rhombohedral AgAl4LaS8 (R3m) was studied in r²SCAN, where its hole mass (harmonic mean over directions) equals 0.848 m_e. Within SevenNet-0 (machine-learned potential), orthorhombic CuPt2Rh (Pmmm) is found to have a bulk modulus of 211 GPa. Within r²SCAN, Cu3AsSe4 (I-42m) (-0.8% uniaxial strain along [001]) is found to have a density of states within about 0.2 eV of the Fermi level of 0.257 states/eV per atom. cubic BiMgTl (F-43m) was studied in PET-OMat-S (machine-learned potential), where its lowest optical phonon at the zone centre (negative if imaginary) equals 40.81 cm⁻¹.